Computed values

## amorphous C57H31Si12 at 1.929 g/cm³
r2SCAN+rVV10 results
remark: a learned potential made the glass
elastic modulus (E): 112.826 GPa
mean coordination number: 3.428
average distance between bonded atoms: 1.635 Å
energy of formation ΔEf: 0.214 eV per atom
hydrostatic pressure: 2.130 GPa

## amorphous C38Si62 (mass density 2.430 g cm⁻³)
r2SCAN+rVV10 results
remark: a learned potential made the glass
elastic modulus (E): 170.561 GPa
average distance between bonded atoms: 2.034 Å
energy of formation ΔEf: 0.266 eV per atom
hydrostatic pressure: -6.855 GPa